Calculated properties

We ran PBEsol on indium tantalate (No. 65) (sheared by +1.5% between the [010] and [100] axes) and found that its calculated E_gap is 2.50 eV.
When ZrPtSTeSe2 (Cm) is calculated with MS-PBEl, the calculated E_gap is 0.00 eV.
We ran r2SCAN-L on AlBr2I (No. 2) (at p = 6 GPa) and found that its calculated E_gap is 2.68 eV.
We ran HSE03+SOC on MoCuAl (I4mm) and found that its calculated E_gap is 0.00 eV.
We ran HSE06 on MgMo2O4 (No. 227) (at p = 3 GPa) and found that its calculated E_gap is 0.00 eV.
When Ti3STe5 (No. 156) (constrained to the Hf3STe5 lattice) is calculated with vdW-DF, the calculated E_gap is 0.00 eV.
We ran LDA+SOC on chalcopyrite silver gallium sulfide (-1.5% (001) biaxial strain) and found that its calculated E_gap is 0.87 eV. In experiments on unstrained AgGaS2 (I-42d), the band gap is 2.67 eV.
When hafnium tetrachloride (No. 121) is calculated with vdW-DF-cx, the calculated E_gap is 4.66 eV.
We ran mBJ on YAgO2 (No. 194) (at p = 8 GPa) and found that its calculated E_gap is 3.24 eV.
We ran LAK on Ag2CdGeSe2S2 (No. 1) and found that its calculated E_gap is 1.23 eV.
When Zr2N2Se (No. 164) is calculated with LC-ωPBE, the calculated E_gap is 5.76 eV.
We ran HSEsol on Zr2HfN (No. 194) and found that its calculated E_gap is 0.00 eV.
When Hg2Zn3Se2Te3 (No. 160) is calculated with M06-SX, the calculated E_gap is 0.38 eV.
When CuSnF6 (No. 2) is calculated with HSE06, the calculated E_gap is 4.29 eV.
We ran HSE06 on SrCaC2O6 (No. 148) and found that its calculated E_gap is 6.88 eV.
We ran HSE06+D3(BJ) on Ga8TeSe7 (No. 156) (ε_[11-20] = +1.5%, uniaxial) and found that its calculated E_gap is 1.37 eV.
We ran PBEsol on Rh2B (No. 58) and found that its calculated E_gap is 0.00 eV.
We ran DD-RSH-CAM on SrHfO3 (R-3) and found that its calculated E_gap is 7.79 eV. Measurements on SrHfO3 (cubic perovskite, Pm-3m) find a band gap of 6.1 eV.
We ran LDA on germanium monoxide (No. 31) and found that its calculated E_gap is 0.73 eV.
We ran PBE0-1/3 on SrMg5N2Sb2 (No. 139) and found that its calculated E_gap is 1.76 eV.
When CsKNa2Te2 (No. 99) (-1.2% (110) biaxial strain) is calculated with PBEsol+SOC, the calculated E_gap is 1.60 eV.
When LaFe2Ga2 (No. 139) is calculated with r2SCAN, the calculated E_gap is 0.00 eV.
We ran PBEsol on NdInOSe2 (P4/nmm) (at 3 GPa) and found that its calculated E_gap is 0.00 eV.
We ran r2SCAN+rVV10 on SrCaRh4Sn4 (No. 65) (ε_[001] = +1.5%, uniaxial) and found that its calculated E_gap is 0.00 eV.